r²SCAN run on amorphous InGaZnO₄ quenched at 3 K/ps, O atom (of a hydroxyl; neighbours Ga at 1.87 Å (which has 4 O), Zn at 2.01 Å (4 O); H at 0.969 Å; 0.97 Å from the defect) at interstitial H (charge -1; as a hydroxyl; nearest metals Ga at 2.4 Å, Zn at 2.5 Å, Zn at 2.9 Å, Zn at 2.9 Å and Ga at 3.1 Å) (remark: not checked against measurements; a learned potential made the glass; metals trap two of the electrons, and in HSE06 such forms are almost never as stable as charge +1; without the cell's charged background, about 0.2 eV higher per unit of positive charge; with the core hole its sign may differ) finished: initial-state ΔBE(O 1s) vs. the O mean in the defect-free film = 0.94 eV, initial-state O 1s core-level shift (CLS) from the same atom's binding energy in the pristine structure = 0.93 eV